DFT results

| Compound | Symmetry | Method | Result | observed |
|---|---|---|---|---|
| RhPt2 | Immm | DFT (r2SCAN) | density 18.29 g/cm³; energy above competing phases -2 meV/atom; cohesive energy 5.63 eV/atom; states at Fermi level 1.10 per eV per atom | - |
| NdDy3 | P6_3/mmc | r²SCAN+rVV10 | density 8.06 g/cm³; states at Fermi level 1.18 per eV per atom | - |
| Sr2InGe3 | Pnma | DFT (r2SCAN) | density 5.18 g/cm³; energy above competing phases 5 meV/atom; cohesive energy 3.52 eV/atom; states at Fermi level 0.20 per eV per atom | - |
| NbCuAl2 | P4/mmm | DFT (r2SCAN) | density 5.92 g/cm³; energy above competing phases 39 meV/atom; cohesive energy 4.77 eV/atom; states at Fermi level 0.25 per eV per atom | - |
| Sc2NiGa8 | P4/mmm | DFT (r2SCAN) | density 6.55 g/cm³; energy above competing phases -4 meV/atom; cohesive energy 3.70 eV/atom; states at Fermi level 0.29 per eV per atom | - |
| RbMg(CO3)F | P-62m | DFT (r2SCAN) | density 3.40 g/cm³; energy above competing phases -12 meV/atom; cohesive energy 5.23 eV/atom | - |
| MoRu7 | P-6m2 | DFT (r2SCAN) | density 12.15 g/cm³; energy above competing phases -11 meV/atom; cohesive energy 6.25 eV/atom; states at Fermi level 0.75 per eV per atom | - |
| iseite (Mn2Mo3O8) | - | DFT (r2SCAN) | density 5.90 g/cm³; energy above competing phases -54 meV/atom; cohesive energy 5.65 eV/atom | density 5.85 g/cm³ (X-ray lattice constants) |